## GaAs (F-43m), ordered alloy with Si on 1 of 8 As sites, neutral Ga8As7Si cell of symmetry F-43m, in shear on (111) along [11-2], other stresses relaxed
r²SCAN results
interatomic distance of the most elongated Ga-As neighbor pair at 0% applied shear strain: 2.463 Å
interatomic distance of the most elongated Ga-As neighbor pair at 1.4% applied shear strain: 2.465 Å
interatomic distance of the most elongated Ga-As neighbor pair at 3.5% applied shear strain: 2.469 Å
interatomic distance of the most elongated Ga-As neighbor pair at 7% applied shear strain: 2.475 Å
interatomic distance of the most elongated Ga-As neighbor pair at 10.5% applied shear strain: 2.485 Å
interatomic distance of the most elongated Ga-As neighbor pair at 14% applied shear strain: 2.494 Å